{"compound": "LiSnS₂ (lithium tin sulfide)", "space_group": "R-3m", "system": "(10-10) surface plane, film 4.3 angstroms in thickness", "method": "r²SCAN+D3(BJ)-ATM", "remark": "doubtful: a label or description may not fit the structure that was computed", "surface energy per unit area [J m-2]": 0.38}
{"compound": "TaCuAl₆ intermetallic", "space_group": "P4/mmm", "system": "neutral Al monovacancy (next to 8 Al, 2 Cu and 2 Ta), 32 atoms per supercell", "method": "DFT-r2SCAN", "density of states N(E) averaged over approximately E_F ± 0.4 eV [states/eV per atom]": 0.446}
{"compound": "KBaBi intermetallic", "space_group": "P6₃/mmc", "system": "(11-20) surface plane, film 12.1 angstroms in thickness", "method": "GW (G0W0@r²SCAN)", "theoretical energy gap [eV]": 0.62}
{"compound": "In4Ga2N5As", "space_group": "P1", "system": "Pb substituting for Ga (4-fold site), 1 in 4", "method": "DFT (LDA)", "remark": "doubtful: it includes the strain energy of another functional's geometry", "substitution energy E_sub [eV]": 1.85}